First-principles data

| Formula | Symmetry | System | Method | Remark | Result | measured |
|---|---|---|---|---|---|---|
| RuNi6Cu | P4/mmm | - | r2SCAN+rVV10 | - | electronic density of states near the Fermi level (within about 0.2 eV) 0.858 states/eV per atom; spin polarization around the Fermi energy -49.41 %; max. atomic spin moment m$_{s}$ 1.623 μB | - |
| PbAgSeBr | P4/nmm | - | DFT-PBEsol | - | electronic density of states near the Fermi level (within about 0.2 eV) 0.168 states/eV per atom | - |
| manganese distannide (MnSn$_{2}$) | I4/mcm | +1.2% isotropic strain within the (110) plane | optB88-vdW | - | electronic density of states near the Fermi level (within about 0.2 eV) 0.747 states/eV per atom; spin polarization around the Fermi energy -22.80 %; max. atomic spin moment m$_{s}$ 2.805 μB | unstrained MnSn2 (I4/mcm): ordered moment 2.33 μB (for Mn) |
| ScAgGe2 | P4/nmm | - | DFT-PBEsol | - | electronic density of states near the Fermi level (within about 0.2 eV) 0.448 states/eV per atom; Hill-averaged shear modulus G$_{H}$ 49.28 GPa; Hill-averaged Young's modulus 126.1 GPa; stiffness matrix element C11 148.1 GPa; stiffness matrix element C12 84.46 GPa; stiffness matrix element C13 62.51 GPa | - |
| Nb3AlN | Cmcm | - | HSEsol | - | electronic density of states near the Fermi level (within about 0.2 eV) 0.412 states/eV per atom | - |
| Sc3Pd4Zn2 | C2/m | - | TM | doubtful: the cell isn't fully relaxed | electronic density of states near the Fermi level (within about 0.2 eV) 0.494 states/eV per atom | - |
| Ag3In2Sn3 | R-3m | - | r2SCAN+rVV10 | - | electronic density of states near the Fermi level (within about 0.2 eV) 0.319 states/eV per atom | - |
| distrontium iridium tetroxide (Sr$_{2}$IrO$_{4}$) | I4/mmm | P = 15 GPa | SOGGA | - | electronic density of states near the Fermi level (within about 0.2 eV) 0.450 states/eV per atom | - |